{"formula": "GeO", "sg": "Pca2_1", "case": "(0 1 0) surface plane, Ge termination above O", "xc": "r²SCAN+rVV10", "outward shift δz of outer Ge atoms with respect to mid-slab [Å]": 0.02}
{"formula": "YbB2", "sg": "P6/mmm", "case": "(10-10) surface, ending in half a plane of Yb over B", "xc": "r2SCAN meta-GGA", "outward shift δz of outer Yb atoms with respect to mid-slab [Å]": 0.07}
{"formula": "Y(SeO3)F", "sg": "P21/m", "case": "(100) surface, ending in F over Se", "xc": "r2SCAN meta-GGA", "outward shift δz of outer F atoms with respect to mid-slab [Å]": -0.11}
{"formula": "wilkmanite (Ni3Se4)", "sg": "C2/m", "case": "(001) surface, ending in Se over Ni", "xc": "r2SCAN meta-GGA", "outward shift δz of outer Se atoms with respect to mid-slab [Å]": 0.04}
{"formula": "Sn4P3", "sg": "R-3m", "case": "(10-14) surface, ending in Sn over P", "xc": "r2SCAN meta-GGA", "outward shift δz of outer Sn atoms with respect to mid-slab [Å]": -0.30}
{"formula": "Mg3WN4", "sg": "Pmn2_1", "case": "(1 1 0) surface plane, Mg termination above N and Mg", "xc": "r2SCAN meta-GGA", "outward shift δz of outer Mg atoms with respect to mid-slab [Å]": -0.20}
{"formula": "C20H28N8Na2NiO6", "sg": "P-1", "case": "(0 1 2) surface plane, N (out of NH) termination above H (out of 3 H), C (out of C2O), H (out of CNH), CN (out of C2NH2), H (out of CH), C (out of CH), CH2 (out of C2NH2), OH, CN (out of CNH), CO (out of C2O), 2 H (out of 3 H), Na, H (out of NH) and C", "xc": "r²SCAN+rVV10", "outward shift δz of outer N atoms with respect to mid-slab [Å]": -3.18}
{"formula": "monoclinic double perovskite Sr2ScNbO6", "case": "(1 0 -1) surface plane, O termination above O and O", "xc": "r2SCAN meta-GGA", "outward shift δz of outer O atoms with respect to mid-slab [Å]": -0.34}
{"formula": "LaFe2Si2", "sg": "I4/mmm", "case": "(1 0 1) surface plane, a half layer of La termination above Fe", "xc": "r2SCAN meta-GGA", "outward shift δz of outer La atoms with respect to mid-slab [Å]": -0.22}
{"formula": "La3In4Ge", "sg": "I4/mcm", "case": "(1 0 0) surface plane, La termination above 2 In", "xc": "r2SCAN meta-GGA", "outward shift δz of outer La atoms with respect to mid-slab [Å]": -0.28}
{"formula": "BaYCuSe3", "sg": "Cmcm", "case": "(0 1 1) surface plane, Cu termination above Se", "xc": "r²SCAN+rVV10", "outward shift δz of outer Cu atoms with respect to mid-slab [Å]": -0.43}
{"formula": "ScRuP", "sg": "P-62m", "case": "(10-10) surface plane, Sc termination above P", "xc": "r2SCAN meta-GGA", "outward shift δz of outer Sc atoms with respect to mid-slab [Å]": -0.08}
{"formula": "Ca2Hf7O16", "sg": "R-3", "case": "(01-12) surface plane, O termination above O and Hf", "xc": "r2SCAN meta-GGA", "outward shift δz of outer O atoms with respect to mid-slab [Å]": 0.11}
{"formula": "CuCrZrS4", "sg": "Imma", "case": "(1 1 0) surface plane, a half layer of Cu termination above S", "xc": "r2SCAN meta-GGA", "outward shift δz of outer Cu atoms with respect to mid-slab [Å]": -1.67}
{"formula": "ScNiB4", "sg": "Pbam", "case": "(2 1 1) surface plane, ScNiB4 termination above ScNiB4", "xc": "r2SCAN meta-GGA", "outward shift δz of outer Sc atoms with respect to mid-slab [Å]": -0.08, "outward shift δz of outer Ni atoms with respect to mid-slab [Å]": -0.16}
{"formula": "MoMn2P12", "sg": "C2/c", "case": "(2 0 -1) surface plane, P termination above P, P and P", "xc": "r2SCAN meta-GGA", "outward shift δz of outer P atoms with respect to mid-slab [Å]": -0.16}